Simulation summary

Task: estimate the LAK on r2SCAN geometries result for an O vacancy with one H 2.1 Å away (charge 0; as H on metal; the missing O was bonded to 4 Zn; the metals nearest to the vacant site are Zn at 1.9 Å, Zn at 2.0 Å, Zn at 2.1 Å, Zn at 2.4 Å and Zn at 2.7 Å) in amorphous In-Zn-O with In:Zn = 1:5 (remark: not checked against measurements; a learned potential made the glass; it may ionize in a larger cell; this form is never the stable one in HSE06).
Answer: standard deviation of the whole ESR pattern from In, Ga and H hyperfine splittings 12.3 mT, standard deviation of the whole ESR pattern from In, Ga and H hyperfine splittings (without the nucleus that adds most) 5.6 mT and participation ratio of the spin (as a share of a cell of about 150 atoms) 0.081